DFT results

## bare diamond(100), with symmetric dimers (2×1), surface C atom (bonded to 3 C; level with the surface's top heavy atom; one of 16 alike)
r2SCAN+rVV10 results
smallest bonded C–C distance: 1.37 Å
longest C–C bond length: 1.51 Å

## CHCC adsorbed on Si-terminated tetragonal MoSi2(112)
RPBE//rev-vdW-DF2 results
remark: the same calculation in rev-vdW-DF2 missed its lab check
formation energy relative to CH4(g) and H2(g): 4.82 eV

## amorphous In-Ga-Zn oxide (In:Ga:Zn = 1:1:2), Ga atom (bonded to 4 O; 3.53 Å from the defect) at interstitial H (charge -1; as H on metal; nearest metals Zn at 1.7 Å, In at 1.9 Å, Zn at 3.2 Å, Ga at 3.3 Å and Ga at 3.3 Å)
r2SCAN meta-GGA results
remark: not checked against measurements; a learned potential made the glass; usually not the lowest form at this charge; without the cell's charged background, about 0.2 eV higher per unit of positive charge; with the core hole its sign may differ
Ga 1s BE shift (initial state only) vs. mean Ga BE of the defect-free film: -0.09 eV
Ga 1s BE shift (initial state only, same atom, defective minus pristine): -0.13 eV

## c-In2O3, lithium atom occupying an indium lattice site (Li_In), C2-symmetric In site, charge -2
DFT (PBEsol) results
remark: rough, as an atom is too loosely held to be harmonic
harmonic lithium–oxygen stretch constant for the 2 closest oxygen atoms: 0.4 eV/Å²
Li–O bond-stretching force constant k (3rd–4th closest O atoms): -0.7 eV/Å²
radial spring constant between lithium and the 5th to 6th closest oxygen atoms: -0.8 eV/Å²

## aqueous-phase scission of the germanium–oxygen bond in GeH2(SiH3)-OH (a molecular model for SiGe) by HF, 3 further explicit waters, etchant at 1 mol/L, associative path
ωB97M-V/SMD//B3LYP-D4 results
remark: this method missed its lab check
electronic energy of the pre-reaction complex with respect to the separated reactants: -31.0 kJ mol⁻¹
ΔEel(separated reactants → TS1, Ge–F formation + 4 H transfers): 10.9 kJ mol⁻¹
ΔE_elec of the intermediate (adduct) vs. separated reactants: -48.9 kJ mol⁻¹
product complex (PC) electronic energy relative to infinitely separated reactants: -48.7 kJ mol⁻¹

## a 5-atom Nb cluster on bare TiN(100), lowest flat-lying form
r2SCAN+rVV10 results
shortest Nb-Nb distance in the cluster: 2.48 Å
shortest distance to a surface N atom: 2.02 Å
Σq_Bader over the cluster atoms: 0.84 e
ms of the cluster (Hirshfeld, net): 2.9 Bohr magnetons
metal–support adhesion energy of the whole cluster, with the free cluster held in its adsorbed shape (positive if bound): 14.13 eV

## CH3NH2(ads) on Al3Sc(111) with Al/Sc termination
detailed balance with unit sticking on RPBE//rev-vdW-DF2 results
remark: the same calculation in rev-vdW-DF2 missed its lab check on binding energies
log10 of the desorption rate constant in s⁻¹ at 200 °C: 10.2
log10 of the desorption rate constant in s⁻¹ at 300 °C: 11.2
log10 of the desorption rate constant in s⁻¹ at 400 °C: 11.8

## Si3H8_ad → SiH3SiHSiH3_ad + H_ad on RhSi(011) (MnP-type, Si-terminated, axes b < a < c)
harmonic transition-state theory on r2SCAN+rVV10//rev-vdW-DF2 results
remark: the same calculation in rev-vdW-DF2 missed its lab check on barriers; an adsorbate has partly split; it probably has a faster way to split
log10(k_rev/s⁻¹) at 300 °C, per site at unit coverages: -4.1

## ZnGaInO4 (No. 10), silicon–zinc defect pair (Si_Ga–Zn_Ga), Ga and Zn ordered in rows, charge 0
r2SCAN meta-GGA results
remark: such values missed their lab check
initial-state shift in O 1s core-electron binding energy (ΔCEBE) from its perfect-crystal value, for a single atom 3.0 Å from the defect center: -0.51 eV
initial-state shift in O 1s core-electron binding energy (ΔCEBE) from its perfect-crystal value, for a single atom 3.2 Å from the defect center: 0.45 eV
initial-state shift in O 1s core-electron binding energy (ΔCEBE) from its perfect-crystal value, for a single atom 3.5 Å from the defect center: -0.52 eV
initial-state shift in O 1s core-electron binding energy (ΔCEBE) from its perfect-crystal value, for a single atom 4.8 Å from the defect center: 0.27 eV

## α-cristobalite SiO2(101) with 4.9 single silanols per nm², N atom (in C16H41HfN4; bonded to 2 C and Hf; N-C 1.46 Å, N-Hf 2.11 Å) of reacted Hf(NEt2)4 (turned into C16H41HfN4 (with H from the slab, on O)), coverage 0.61 per nm²
r2SCAN+rVV10 results
remark: other products may be lower
height along the surface normal, measured from the adsorbate-free slab's topmost heavy atom: 4.3 Å

## a-InGaZnO (In:Ga:Zn = 10:1:1), O atom (bonded to 3 In and 1 Zn at 1.99 to 2.24 Å), defect-free, quenched sample 4
r2SCAN meta-GGA results
remark: such values missed their lab check; a learned potential made the glass
C_Q(¹⁷O): 1.76 MHz
quadrupole asymmetry parameter η: 0.66

## a-InGaZnO (In:Ga:Zn = 4:1:1), In atom (with a share of the trapped electrons; neighbours O at 2.06, 2.20, 2.25 and 2.38 Å; nearest metal In at 2.92 Å; 1.62 Å from the defect) at an O vacancy holding one H (charge -1; as H on metal; the missing O was bonded to 3 In and 1 Ga; nearest metals In at 1.6 Å, In at 1.7 Å, In at 2.5 Å, In at 3.3 Å and In at 3.4 Å)
r2SCAN meta-GGA results
remark: a learned potential made the glass; it may ionize in a larger cell; metals trap two of the electrons, and in HSE06 such forms are almost never as stable as charge +1
defect-induced increase in the s-electron population of the atom's sphere: 0.07

## R3m InGaZnO4 with 11.1% of the Zn atoms replaced by Zr (1.4×10²¹ cm⁻³), crystal with Ga and Zn in separate layers, periodic array of neutral dopants, at the undoped r2SCAN lattice, site symmetry m
r2SCAN meta-GGA results
remark: not checked against measurements; the cell's shape limits the site symmetry
average bond length around Zr: 1.989 Å
min. NN distance of Zr: 1.986 Å
maximum nearest-neighbor (NN) distance d_max of Zr: 1.991 Å
displacement of the Zr atom from its ideal lattice site: 0.03 Å
mean nearest-neighbour distance at the substitution site in the pristine host: 1.987 Å

## Nb (Im-3m), Cd on Nb's site at the coherent twin boundary on (112), after sliding sideways from the ideal structure
r2SCAN meta-GGA results
QTAIM charge of Cd in the site adjacent to the fault plane: -0.78 e
nearest-neighbor distance of Cd on the site nearest the fault plane: 2.895 Å
Bader charge of Cd far from the fault: -0.80 e
shortest interatomic distance to Cd at a site far from the fault: 2.939 Å
relaxation volume far from the fault: 1.7 Å^3

## Si, gold–carbon defect pair (Au_Si–C_Si), charge 0, spin 1/2, about Cs symmetry, nucleus: Si with 3 Si at 2.34 to 2.40 Å and 1 Au at 2.47 Å, 3.75 Å from the atom with the most spin, mean of 2 alike
HSE06 hybrid DFT results
Voronoi spin population of the atom: 0.062 electrons
s-orbital spin population in the atom's PAW sphere: 0.004 electrons
p contribution to the site's PAW-sphere spin magnetisation: 0.019 electrons
d-projected spin magnetization within the atom's PAW sphere: 0.002 electrons

## gaseous Si(OH)3(OMe)⁺, doublet, cation of: trihydroxy(methoxy)silane
ωB97X-D3(BJ) results
vibrational zero-point energy: 2.254 eV